PBEsol ΔSCF on r²SCAN+rVV10 geometries run on bare Mo(110), C atom (bonded to H and 2 C, and to 3 Mo of the surface) of intact adsorbed RuCp2, coverage 0.89 per nm² (remark: not checked against measurements; partly dissociated, with a bond stretched by over 18%) finished: core-level C 1s binding-energy shift (relative to C bonded to H, 2 C and Ru in gaseous RuCp2, after adding the adsorbate-free surface's work function) = -0.92 eV
r²SCAN ΔSCF on r²SCAN+rVV10 geometries run on aminated m-HfO₂(001) with 3.8 bridging NH₂/nm² and 3.8 bridging OH/nm², C atom (in CO2; bonded to 2 O, and to N of the surface) of reacted CO2 (turned into CH2NO2 (with NH2 from the slab, on Hf)), coverage = 0.95/nm2 (remark: not checked against measurements; the surface is metastable, as it has a lower form; other products may be lower; less sure, as electrons probably drifted into a level that the hole pulls down) finished: core-level C 1s binding-energy shift (relative to C bonded to 2 O in gaseous CO2) = -3.36 eV, final-state (screening) part of the C 1s shift (relative to C bonded to 2 O in gaseous CO2) = -2.73 eV
PBEsol ΔSCF on r²SCAN+rVV10 geometries run on clean (101̄0) surface of wurtzite ZnO, C atom (in C5HF6O2; bonded to 3 F and C; one of 2 alike) of reacted hexafluoroacetylacetone (enol) (split into C5HF6O2 (on Zn) and H (on O)), coverage = 0.75/nm2 (remark: not checked against measurements; other products may be lower) finished: core-level C 1s binding-energy shift (relative to C bonded to 3 F and C in gaseous Hhfac, a mean over 2 such atoms) = -1.57 eV
PBEsol ΔSCF on r²SCAN+rVV10 geometries run on unfunctionalized (0001) face of hexagonal La₂O₃, C atom (bonded to 2 H, C and S) of intact adsorbed EtSH, coverage = 0.83/nm2 (remark: not checked against measurements; at best metastable, as a reacted form is lower; a little less sure, as it converged slowly) finished: core-level C 1s binding-energy shift (relative to C bonded to 2 H, C and S in gaseous EtSH) = -0.99 eV